First-principles data

At the r2SCAN+SOC level, TiIrRh [P2/m, monoclinic] (superlattice with 1/1 periodicity) shows a mean density of states in a window of roughly ±0.4 eV centred on E_F of 0.643 states/eV per atom.
At the HSE06 level, Mg4NiPdAl2 [P-6m2, hexagonal] (superlattice with 3/3 periodicity) shows a mean atomic volume of 17.4 Å3/atom.
At the r2SCAN level, TlRbLi2TeSe [Pmm2, orthorhombic] (superlattice with 3/3 periodicity) (remark: doubtful: it includes the strain energy of another functional's geometry) shows a formation energy of -1.07 eV atom⁻¹.
At the LDA level, Cd2ScN [R-3m, rhombohedral] shows a calculated electronic band gap of 0.00 eV.